Calculated properties

## Mg5Cd3S8 (P222)
GGA-PBE results
remark: doubtful: it includes the strain energy of another functional's geometry
configurational energy (P-4 ordering taken as zero): 1.051 meV per atom